DFT results

chlorinated monoclinic HfO2(-111), with 2.3 terminal Cl and 6.9 bridging Cl per nm², recoil ejection of O from the surface, kick 50° from the outward normal at a random open azimuth to the O atom, which has 3 O-Hf bonds to the surface and lies 2.20 Å below the highest atom, 1.31 nm² cell at 0 K, one trajectory after a recoil of 14.02 eV
functional: r²SCAN molecular dynamics
remark: may be off, as the trajectory didn't conserve energy well
magnetic moment from the spin density inside the O's atomic spheres at a simulation time of 91.66 fs: 0.00 μB
magnetic moment from the spin density inside the O's atomic spheres at a simulation time of 111.91 fs: 1.44 μB
magnetic moment from the spin density inside the O's atomic spheres at a simulation time of 131.94 fs: 1.56 μB
magnetic moment from the spin density inside the O's atomic spheres at a simulation time of 152.13 fs: 1.55 μB

initially clean Al(110) surface with O at a coverage of 4.4 × 10¹⁴ cm⁻², recoil ejection of O from the surface, kick along the outward normal to the O atom, which has 2 O-Al bonds to the surface and is outermost, 0.90 nm² cell at 0 K, one trajectory after a recoil of 10.63 eV
functional: r²SCAN molecular dynamics
magnetic moment from the spin density inside the O's atomic spheres at a simulation time of 4.87 fs: 0.00 μB
magnetic moment from the spin density inside the O's atomic spheres at a simulation time of 10.43 fs: 0.00 μB
magnetic moment from the spin density inside the O's atomic spheres at a simulation time of 16.18 fs: 0.59 μB
magnetic moment from the spin density inside the O's atomic spheres at a simulation time of 25.02 fs: 1.10 μB
magnetic moment from the spin density inside the O's atomic spheres at a simulation time of 35.67 fs: 1.15 μB
magnetic moment from the spin density inside the O's atomic spheres at a simulation time of 48.05 fs: 1.20 μB